{"compound": "amorphous HfO2 film surface with an areal OH density of 6.7/nm²", "system": "reaction O-[C4H12NSi]* + HfCp(NMe2)3 → O-Hf(C5H5)(NMe2)2* + [C4H12NSi]NMe2 (HfCp(NMe2)3 = (cyclopentadienyl)tris(dimethylamido)hafnium) at a full inhibitor layer of bis(dimethylamino)dimethylsilane (bound by SiMe2(NMe2)2 + H* → SiC4H12N* + C2H7N; 1.7 per nm²), less one molecule per cell,, slab cell with a surface area of 1.19 nm²", "method": "rev-vdW-DF2//r2SCAN+rVV10", "remark": "not checked against measurements; one patch of a glass that a learned potential made", "reaction energy (from the separated reactants to the adsorbed products) [eV]": -1.01, "reaction energy (from the separated reactants to the separated products) [eV]": 0.08}
{"compound": "fragmentation Ta(HBr)(NH)Br(a) → Ta(NH)Br(a) + HBr(a) on (10-11)-oriented ε-TaN with nitrogen termination", "method": "r2SCAN+rVV10//rev-vdW-DF2", "remark": "this method puts whole depositions too far uphill", "reaction energy (each species adsorbed separately) [eV]": -0.43}
{"compound": "a-Ta2O5 surface with an areal OH density of 4.7 × 10¹⁴ cm⁻²", "system": "reaction O-H* + HfCl4 → O-HfCl3* + HCl (first ligand exchange), lateral cell size 1.27 nm²", "method": "RPBE//r2SCAN+rVV10", "remark": "not checked against measurements; one patch of a glass that a learned potential made; other bonds change too", "reaction energy (from the separated reactants to the separated products) [eV]": -0.27, "desorption energy of the gaseous product [eV]": 0.16}
{"compound": "SiBr3Cl(a) → SiBr3(a) + Cl(a) on the Si-terminated (112) face of the tetragonal polymorph of WSi2", "method": "r2SCAN+rVV10//rev-vdW-DF2", "remark": "not checked against measurements", "reaction energy (each species adsorbed separately) [eV]": -1.74}
{"compound": "clean InAs(110)", "system": "reaction Si (adatom) + In (top layer) → Si (top layer) + In (adatom) (an adatom's exchange into the top layer), 1.57 nm² cell", "method": "r2SCAN+rVV10", "remark": "not checked against measurements", "reaction energy [eV]": -1.04}
{"compound": "SiC (4H polytype, (0001) surface, one OH bound to each top Si)", "system": "reaction O-H* + MoO2Cl2 → O-MoOCl2(OH)*, slab cell with a surface area of 0.98 nm²", "method": "HSE06-D3(BJ)//r2SCAN+rVV10", "remark": "not checked against measurements; on the hexagonally stacked one of this polytype's two terraces", "reaction energy (from the separated reactants to the adsorbed products) [eV]": -0.31}
{"compound": "the reaction Rh(chd)* → Rh* + chd* on Rh(211)", "system": "chd: 1,3-cyclohexadiene", "method": "optB88-vdW//rev-vdW-DF2", "remark": "this method puts whole depositions too far uphill", "reaction energy (each species adsorbed separately) [eV]": -0.06}
{"compound": "decomposition of surface-bound BH2F to surface-bound BHF and hydrogen adatom on Mo(110)", "method": "optB88-vdW//rev-vdW-DF2", "remark": "not checked against measurements", "reaction energy (each species adsorbed separately) [eV]": -0.27}
{"compound": "CH2NH2_ad → CHNH2_ad + H_ad on TiSi2(021) (C49 phase, Si termination, axes b > c > a)", "method": "optB88-vdW//rev-vdW-DF2", "remark": "not checked against measurements", "reaction energy (each species adsorbed separately) [eV]": 0.51}
{"compound": "dried a-SiO2 with strained, exposed Si sites and 1.4 free OH/nm²", "system": "reaction SnCl4 → SnCl3* + Cl* (opening one of the surface's Si-O bonds), slab cell with a surface area of 1.45 nm²", "method": "HSE06-D3(BJ)//r2SCAN+rVV10", "remark": "not checked against measurements; one patch of a glass that a learned potential made; the slab has a lower form", "reaction energy (from the separated reactants to the adsorbed products) [eV]": -2.71}
{"compound": "Si(100)-(2×1), with one H on each dimer atom", "system": "reaction GeCl4 → GeCl3* + Cl*, 1.18 nm² cell", "method": "optB88-vdW//r2SCAN+rVV10", "remark": "not checked against measurements", "reaction energy (from the separated reactants to the adsorbed products) [eV]": -1.10}
{"compound": "the reaction cyclo[CCCH2CH2CCHCH2CH2]* + O* → cyclo[CCCH2CH2CCCH2CH2]* + OH* on Ir(211)", "method": "rev-vdW-DF2", "remark": "not checked against measurements", "reaction energy (each species adsorbed separately) [eV]": 0.39}
{"compound": "N2O* decomposition to N2* + O* over Ru(0001) in the presence of coadsorbed ethylcyclopentadienyl (EtCp) at 1.9 nm⁻²", "system": "lateral cell area: 1.59 nm²", "method": "RPBE//rev-vdW-DF2", "remark": "not checked against measurements", "reaction energy (each species adsorbed separately) [eV]": -2.60}
{"compound": "MoO(NH)* rearrangement to Mo(OH)N* over Mo/N-terminated β-Mo2N(001)", "method": "r2SCAN+rVV10//rev-vdW-DF2", "remark": "this method puts whole depositions too far uphill", "reaction energy (each species adsorbed separately) [eV]": 0.81}
{"compound": "dissociation of adsorbed Al(CH3) into adsorbed Al and CH3 on the Ni(111) surface", "method": "r2SCAN+rVV10//rev-vdW-DF2", "remark": "this method puts whole depositions too far uphill", "reaction energy (each species adsorbed separately) [eV]": 0.60}
{"compound": "reaction SiCl2N(C(CH3)(NCH3))(CH3)* → Me-amd* + SiCl2* on Sc/Si-terminated ScSi(010) (axes c < a < b)", "system": "Me-amd: N,N'-dimethylacetamidinate", "method": "optB88-vdW//rev-vdW-DF2", "remark": "not checked against measurements; the program warned about an electronic state", "reaction energy (each species adsorbed separately) [eV]": -1.01}
{"compound": "loss of one Cl atom from adsorbed Al(CH3)ClF to the surface, forming Al(CH3)F* and Cl*, on Al-terminated RuAl(100)", "method": "RPBE//rev-vdW-DF2", "remark": "this method puts whole depositions too far uphill", "reaction energy (each species adsorbed separately) [eV]": 0.42}
{"compound": "decomposition of surface-bound CHC(C)NH2 to surface-bound CC(C)NH2 and hydrogen adatom on Co(0001)", "method": "RPBE//rev-vdW-DF2", "remark": "not checked against measurements", "reaction energy (each species adsorbed separately) [eV]": 0.16}
{"compound": "fragmentation of adsorbed SiH3SiH2SiH2 into SiH3SiH2 and SiH2 adspecies on Si-terminated CoSi2(111)", "method": "optB88-vdW//rev-vdW-DF2", "remark": "not checked against measurements; a pose with a barely broken bond is lower; a bond is so stretched that an adsorbate may be little more than its pieces", "reaction energy (each species adsorbed separately) [eV]": -0.76}
{"compound": "surface reaction SiBr2N(CH3)2* → N(CH3)2* + SiBr2* on the Si termination of TiSi(210) indexed with b < c < a", "method": "r2SCAN+rVV10//rev-vdW-DF2", "remark": "not checked against measurements", "reaction energy (each species adsorbed separately) [eV]": 0.32}
{"compound": "H-covered Si(110) surface, apart from the reacting sites", "system": "reaction GeCl2(g) → GeCl2* (addition to dangling bonds; the Ge atom bridges the two sites) at two bonded surface atoms (bare Ge and bare Ge), lateral cell area of 1.25 nm²", "method": "HSE06-D3(BJ)//r2SCAN+rVV10 with a ωB97M-V cluster correction", "remark": "not checked against measurements", "reaction energy (from the separated reactants to the product) [eV]": -0.85}
{"compound": "dissociation of adsorbed CH2C into adsorbed CHC and an adsorbed H atom on Si-terminated IrSi(011) (axes b < a < c)", "method": "r2SCAN+rVV10//rev-vdW-DF2", "remark": "not checked against measurements", "reaction energy (each species adsorbed separately) [eV]": 0.00}
{"compound": "amorphous Hf2Si2O5N2", "system": "reaction Hf-O + HF → Hf-F + H-O of one molecule with one Hf-O bond, at one 2.02 Å bond picked for a low transition state, with the attacked Hf bonded to 6 O, and the leaving O to 2 Hf at an angle of 104° to the bond", "method": "r2SCAN+rVV10", "remark": "this method missed its lab check on reaction energies; a learned potential made the glass; other bonds change too; the search is unsure in glasses with a metal; the molecule falls apart with no barrier; the attacked bond doesn't fully break; includes a lasting rearrangement of the glass", "reaction energy (from the free gas and the empty glass, negative if favourable) [eV]": -2.16}
{"compound": "amorphous Si3N4 with 4.3 NH2 and 4.3 NH per nm²", "system": "reaction N-H* + WF6 → N-WF5* + HF, 1.16 nm² cell", "method": "HSE06-D3(BJ)//r2SCAN+rVV10", "remark": "not checked against measurements; its edge-sharing tetrahedra may be unusually reactive; one patch of a glass that a learned potential made; the slab has a lower form", "reaction energy (from the separated reactants to the adsorbed products) [eV]": -0.71, "reaction energy (from the separated reactants to the separated products) [eV]": -0.44, "desorption energy of the gaseous product [eV]": 0.27}